With optB88-vdW//rev-vdW-DF2, we obtain for the reaction MoO2(acac)* → MoO2* + acac* on Mo(110) (acac: acetylacetonate) (remark: the same calculation in rev-vdW-DF2 missed its lab check; the barrier may be too low, as DFT didn't follow the whole path; an earlier saddle may be higher) an activation energy from the adsorbed reactant of 0.58 eV. Calculations on the loss of one H atom from adsorbed N₂H₄ to the Ir(111) surface, leaving NH₂NH* and H*, at a NH precoverage of 7.8 per nm² (cell cross-section 1.03 nm^2) with rev-vdW-DF2 (remark: this method missed its lab check on clean surfaces' barriers; the layer rearranges into a higher form than its reference, and a lower one may exist) yield an activation energy from the adsorbed reactant of 0.89 eV and an E_a of the reverse step, with the products adsorbed apart as the reference of 0.90 eV. With rev-vdW-DF2, we obtain for the bond-breaking step CH₂C(O)CHC(CH₂)O* → CH₂C(O)CHC(CH)O* + H* on oxygen-precovered ruthenium (0001), 3.9 O nm⁻² (cell cross-section 1.02 nm^2) (remark: this method missed its lab check on clean surfaces' barriers; the layer rearranges into a higher form than its reference, and a lower one may exist) an activation energy from the adsorbed reactant of 1.33 eV, an E_a of the reverse step, with the products adsorbed apart as the reference of 0.28 eV and a change in apparent activation energy relative to the clean surface, both measured from the gas phase of 0.80 eV. With rev-vdW-DF2, we obtain for the decomposition of the RhCl adsorbate to Rh and Cl adatoms on rhodium (211) (remark: this method missed its lab check) an activation energy from the adsorbed reactant of 0.23 eV. Calculations on Si₂H₆(ads) → SiH₃SiH₂(ads) + H(ads) on TiSi₂(111) (C54 phase, Si termination, Cl precoverage 10.3 nm⁻²) (cell cross-section 1.36 nm^2) with rev-vdW-DF2 (remark: this method missed its lab check on clean surfaces' barriers; the surface itself rearranges; the layer rearranges into a lower form than its reference; an adsorbed state may be short-lived; it may split as it lands; the layer has a lower arrangement that the search missed; the barrier may be too high, as the path starts above the reactants' lowest state; counts from the reactant's rearranged layer; the top may be too high, as its layer is in a higher form than the reactant's; may include a further rebuilding of the surface) yield an activation energy from the adsorbed reactant of 1.50 eV. With rev-vdW-DF2, we obtain for the reaction AlH2(EtCp)* → AlH2* + (EtCp)* on Al-terminated RuAl(100) (remark: this method missed its lab check) an activation energy from the adsorbed reactant of 0.73 eV and a transition-state energy referenced to the vapor-phase reactant of -1.90 eV. With optB88-vdW//rev-vdW-DF2, we obtain for the reaction Ni(CO)4* → Ni(CO)3* + CO* on Ni/Si-terminated NiSi(111) precovered with 2.6 H per nm² (1.16 nm² cell) (remark: the same calculation in rev-vdW-DF2 missed its lab check on clean surfaces' barriers; an adsorbed state may be short-lived; only an estimate, as no saddle converged) an activation energy from the adsorbed reactant of 0.03 eV. With r²SCAN+rVV10//rev-vdW-DF2, we obtain for the reaction CH3N(C)CH3* → CH3N(C)CH2* + H* on Co(0001) (remark: the same calculation in rev-vdW-DF2 missed its lab check) an activation energy from the adsorbed reactant of 1.29 eV. With RPBE//rev-vdW-DF2, we obtain for the TiSi(210) surface reaction SiClN(CH₃)₂* → SiN(CH₃)₂* + Cl* (Si-terminated slab, cell edges b < c < a) an activation energy from the adsorbed reactant of 0.31 eV. Calculations on the reaction Pt(CO)* → Pt* + CO* on Si-terminated PtSi(011) (axes b < a < c) with optB88-vdW//rev-vdW-DF2 (remark: the same calculation in rev-vdW-DF2 missed its lab check) yield an activation energy from the adsorbed reactant of 1.51 eV. With r²SCAN+rVV10//rev-vdW-DF2, we obtain for the reaction Al(Me-amd)* → Al* + Me-amd* on Al/Ni-terminated NiAl(110) (Me-amd: N,N'-dimethylacetamidinate) (remark: the same calculation in rev-vdW-DF2 missed its lab check; the saddle has no imaginary mode on a rigid slab; DFT didn't follow the whole path) an activation energy from the adsorbed reactant of 1.43 eV. With RPBE//rev-vdW-DF2, we obtain for the reaction CH3C(CH)N* → CH2C(CH)N* + H* on Si-terminated hexagonal MoSi2(10-11) an activation energy from the adsorbed reactant of 1.05 eV.